Calculated properties

With PET-MAD-S 1.6 (machine-learned potential), we obtain for BaMgBiF (P4/nmm, tetragonal) a formation energy per atom of -2.13 eV atom⁻¹. With OFR2, we obtain for Re2VSe5Te (Cm, monoclinic) (remark: doubtful: it includes the strain energy of another functional's geometry) a formation energy per atom of -0.41 eV atom⁻¹. Calculations on CsGaSe2 (C2/c, monoclinic) with PET-MAD-S 1.6 (machine-learned potential) yield a formation energy per atom of -1.17 eV atom⁻¹. With SevenNet-0 (machine-learned potential), we obtain for Fe3Ga2Si4 (Cmcm, orthorhombic) a formation energy per atom of -0.37 eV atom⁻¹. Calculations on NbNiGe (Pnma) with DFT-LDA (remark: doubtful: it includes the strain energy of another functional's geometry) yield a formation energy per atom of -0.58 eV atom⁻¹. With rVV10, we obtain for SnPbSi4Ge6 (C2) a formation energy per atom of 0.12 eV atom⁻¹. With GGA-PBEsol, we obtain for chalcopyrite AgAlSe2 (I-42d) a formation energy per atom of -0.57 eV atom⁻¹. With LAK, we obtain for Y8As3Te4S (R-3m, rhombohedral) (remark: doubtful: it includes the strain energy of another functional's geometry) a formation energy per atom of -1.61 eV atom⁻¹. With GGA-PBEsol, we obtain for Ta2Mo4C5 (P1, triclinic) a formation energy per atom of -0.27 eV atom⁻¹. Calculations on ordered CdS0.6Se0.4 (Imm2, orthorhombic) with HSE06 hybrid DFT yield a formation energy per atom of -0.77 eV atom⁻¹. With AM05, we obtain for CaAu2GaAl (I-4m2, tetragonal) (remark: doubtful: it includes the strain energy of another functional's geometry) a formation energy per atom of -0.55 eV atom⁻¹. Calculations on CsLaSnF6 (P321, trigonal) with PET-MAD-S 1.6 (machine-learned potential) yield a formation energy per atom of -3.47 eV atom⁻¹.